First-principles data

| formula | space group | functional | enthalpy of formation [eV/atom] |
|---|---|---|---|
| CaB4S7 | Pmn21 | r²SCAN | -0.78 |
| AgZnAl2 intermetallic | P4mm | r²SCAN | 0.02 |
| Cs2NbSe2S | C2/m | r²SCAN+rVV10 | -1.38 |
| Na2SrZn2S4 (sodium strontium zinc sulfide) | C2/m | r²SCAN | -1.38 |
| Mg6NiCu intermetallic | Amm2 | r²SCAN | 0.01 |
| Sr2PdAs2 | C2/m | r²SCAN+rVV10 | -1.12 |
| SrPd3In2 | P63/mmc | r²SCAN | -0.66 |
| LaMg2Bi3 intermetallic | Pmc21 | r²SCAN+rVV10 | -0.52 |
| Li2SrPaCl8 (lithium strontium protactinium chloride) | Cmmm | r²SCAN+rVV10 | -2.33 |
| AcCuO3 (actinium copper oxide) | Pm-3m | r²SCAN | -2.28 |
| ScPSe | Pnma | r²SCAN | -1.40 |
| MgGaAl3 | P21/m | r²SCAN | 0.04 |
| Pd6Cu2Sn | C2/m | r²SCAN | -0.25 |
| Mg2PtZn3 | R-3m | r²SCAN | -0.48 |
| Cu2NiCr3Se8 (copper nickel chromium selenide) | R-3m | r²SCAN | -0.60 |
| MgPd6Au2 intermetallic | P42/mnm | r²SCAN | -0.29 |
| Cs2CaHgCl6 | Fm-3m | r²SCAN+rVV10 | -2.08 |
| Ba6AgAu2N (barium silver gold nitride) | R3 | r²SCAN | -0.47 |
| Ag3Br3Cl2 | Cm | r²SCAN+rVV10 | -0.43 |
| Li3CuS2 (lithium copper sulfide) | Ibam | r²SCAN | -1.18 |
| C12H15N3S | P-1 | r²SCAN+rVV10 | -0.04 |
| WO2F2 | Cc | r²SCAN+rVV10 | -2.64 |
| RbTl4I5 | Immm | r²SCAN+rVV10 | -0.90 |
| Na4U3ZrN8 | R-3m | r²SCAN | -1.28 |
| KGdAuSe3 (potassium gadolinium gold selenide) | Cmcm | r²SCAN+rVV10 | -1.25 |
| Rb2UHfS6 (rubidium uranium hafnium sulfide) | R-3m | r²SCAN+rVV10 | -1.58 |
| Hf4GaAsN2 | P-6m2 | r²SCAN | -1.28 |
| La5RuIr2 | Cm | r²SCAN | -0.55 |
| Na4ThNp3S8 | R-3m | r²SCAN | -1.92 |
| NiIr3Sb12 | R-3 | r²SCAN+rVV10 | -0.30 |
| FeNi2Zn intermetallic | P4/mmm | r²SCAN | -0.15 |
| Y5AgIn4 intermetallic | P4/mmm | r²SCAN | -0.56 |